Calculated properties

Crystal	Symmetry	Case	Functional	Remark	Formation energy from the elements [eV atom⁻¹]
InBN2	P3m1	-	PET-OMat-S (machine-learned potential)	-	0.15
tetragonal MoFeCo₃Cu₃	P4̄m2, #115	-	MACE-MPA-0 (machine-learned potential)	-	0.16
Lu2ScZn9	P-3m1	-	GGA-PBE	-	-0.22
orthorhombic BaCrSi₂O₇	Cmcm, #63	-	PBE+U	-	-2.94
monoclinic Sn₃ZnO₄	C2/m, #12	-	DFT-LDA	-	-1.38
HgZn4S5	R3m	-	GGA-PBE	-	-0.71
rhombohedral Au₅Bi	R32, #155	-	r²SCAN+D3(BJ)	doubtful: it includes the strain energy of another functional's geometry	0.08
tetragonal ordered Zr₀.₅Ti₀.₅S₂	P4/nbm, #125	initial space group P4/nbm	revPBE	doubtful: it includes the strain energy of another functional's geometry	-1.08